DFT results

PET-OMat-S (machine-learned potential) run on triclinic PtSi3As2 (P1, No. 1), gallium substitutional on silicon (Ga_Si) (site 1 of 6), 1/18 substitution finished: energy of substitution = 0.08 eV
HISS+SOC run on AgZn2GaS4 (silver zinc gallium sulfide), (100) surface slab, ~11 Å thick ({110} of the parent tetragonal lattice), outermost S replaced by Te finished: calculated smallest valence-to-conduction band gap at the same k-point = 2.273 eV
r2SCAN+SOC run on Co2ZrSi2 (I4/mmm), Cd substituting for Zr, 1 in 5 finished: energy of substitution = 3.77 eV
HISS run on trigonal TlSbTeO6 (P312, No. 149) finished: electron effective mass = 0.40 m_0
PBEsol run on rhombohedral KLi2AsBr6(11-20) (R-3, No. 148), 10.0 Å slab finished: ionisation energy = 6.63 eV
PBEsol run on tetragonal Sc3Pd2Zn intermetallic (P4/mmm, No. 123) finished: volume = 17.6 Å^3/atom
PBEsol run on monoclinic CdZn3S2Se2 (Cm, No. 8) finished: ΔH_f = -0.70 eV atom⁻¹
r2SCAN run on monoclinic Sr3Ga3Al2 intermetallic (P21/m, No. 11), neutral strontium self-interstitial (Sr_i), 32-site supercell finished: maximum host-atom displacement Δr_max = 0.605 Å
vdW-DF3-opt1 run on orthorhombic Sr3Cu2Ge3 (strontium copper germanide) (Cmcm, No. 63), (110) surface, 7.9 Å slab finished: calculated band gap = 0.00 eV
r2SCAN run on monoclinic Hf2TiN3 (hafnium titanium nitride) (P21/m, No. 11) finished: shortest interatomic distance = 2.163 Å
rev-vdW-DF2 run on La5SnTe4 (I4/m), Lu substituting for La (next to 1 Sn and 5 Te), 1 in 15 finished: average DOS within approximately ±0.4 eV of the Fermi level = 0.499 states/eV per atom
PET-OMat-S (machine-learned potential) run on monoclinic Ni6Co5Pt intermetallic (Pm, No. 6) finished: G_VRH = 94.47 GPa, polycrystalline Young's modulus (Hill) = 242.9 GPa, ω_max(Γ) of the simulation cell = 278.7 cm⁻¹, mixing energy relative to NiPt and NiCo in the P2/m structure = 8.872 meV atom⁻¹, ν_H = 0.286, longitudinal wave velocity of the polycrystalline aggregate = 5.526 km s⁻¹